Simulation summary

SrScPt2Ga2 [P-3m1] was studied in r2SCAN+rVV10, where its formation energy equals -1.04 eV/atom. Within MACE-MPA-0 (machine-learned potential), TiRhPtZn [I-4m2] is found to have a formation energy of -0.76 eV/atom. VMoSi3C5 [P3m1] was studied in RPA@r2SCAN, where its formation energy equals 0.03 eV/atom. Within r2SCAN, Sc3FeN [Pm-3m] is found to have a formation energy of -0.79 eV/atom. Within LDA, CeNiAlSi3 [Cmcm] (remark: doubtful: it includes the strain energy of another functional's geometry) is found to have a formation energy of -0.54 eV/atom. C14H20CuF12N2O2 [P2/c] was studied in r2SCAN+D4, where its formation energy equals -0.76 eV/atom. Within PET-OMat-S (machine-learned potential), Cr6In6P2N [C2/m] is found to have a formation energy of -0.04 eV/atom. Within r2SCAN, Pt2SeS [P4/mmm] is found to have a formation energy of -0.02 eV/atom. Within r2SCAN, InAlSbAs [Pmm2] is found to have a formation energy of -0.35 eV/atom. Gd2Ni2In [P4/mbm] was studied in HSE06, where its formation energy equals -0.47 eV/atom. Cu2ZrS3 [P21/m] was studied in SevenNet-l3i5 (machine-learned potential) (remark: doubtful: it includes the strain energy of another functional's geometry), where its formation energy equals -0.82 eV/atom. PdAuSn6 [R-3] was studied in HSE06, where its formation energy equals -0.10 eV/atom. Cs2NiBrCl5 [I4mm] was studied in HSE06, where its formation energy equals -1.25 eV/atom. TiHf2S3Se3 [R3] was studied in r2SCAN+rVV10, where its formation energy equals -1.62 eV/atom. NbPt [Pm-3m] was studied in MACE-MPA-0 (machine-learned potential), where its formation energy equals -0.32 eV/atom. Within MACE-MPA-0 (machine-learned potential), HfPd3Si5 [Imm2] is found to have a formation energy of -0.34 eV/atom.